Crystal	System	Theory	Remark	Result
Si3N4 on the polar faces of GaN	Ga atom (bonded to 3 N at 1.87 to 1.88 Å and 1 H at 1.93 Å; bonded to the added H; 3.3 Å into the GaN from the interface at the N face (000-1) of GaN) at interstitial H (charge +1; 5.2 Å into the GaN from the interface at the N face (000-1) of GaN) in a stack	r2SCAN ΔSCF on HSE06 geometries	atoms' shifts narrowly missed their lab check; one small model of the interface	Ga 2p BE shift vs. the same atom without the defect 1.30 eV
wurtzite GaN (10-10) slab model (space group P63mc, 6 cation layers, no substrate)	2×1 cell, bare, 1 Al_Ga per 33 Å² cell, dopants in the outermost cation layer	PBEsol on r2SCAN+rVV10 geometries	not checked against measurements	solution energy (taking up wurtzite AlN and giving off wurtzite GaN) -0.038 eV per Al; doping-induced change in the vacuum level difference (dopant-side surface minus opposite surface) -0.09 eV
alpha-Ge	Zn_i, at the measured lattice, charge +1, spin 1/2, about Td symmetry, nucleus: Ge with 4 Ge at 2.45 to 2.51 Å and 1 Zn at 2.57 Å, 2.57 Å from the atom with the most spin, mean of 4 alike	r2SCAN on HSE06 geometries	probably depends on the cell's size; the isotropic part lacks core polarization	isotropic ⁷³Ge hyperfine constant -31.4 MHz; ⁷³Ge axial hyperfine parameter b (defined by A∥ = a + 2b) 0.45 MHz
amorphous In-Ga-Zn oxide (In:Ga:Zn = 1:3:6)	Ga atom (neighbours O at 1.87, 1.89, 1.95 and 2.00 Å; nearest metal Ga at 2.68 Å; 3.56 Å from the defect) at an O vacancy holding one H (charge 0; as H on metal; the missing O was bonded to 1 Ga and 3 Zn; nearest metals Zn at 1.5 Å, Ga at 2.0 Å, Zn at 2.5 Å, Ga at 3.1 Å and Zn at 3.1 Å)	LAK on r2SCAN geometries	not checked against measurements; a learned potential made the glass; the isotropic part lacks core polarization; this form is never the stable one in HSE06	isotropic hyperfine parameter for ⁶⁹Ga 306 MHz; smallest-magnitude principal component of the ⁶⁹Ga HFC tensor 272 MHz; intermediate-magnitude principal value of the ⁶⁹Ga hyperfine tensor 274 MHz; largest-magnitude principal value of the ⁶⁹Ga hyperfine tensor 374 MHz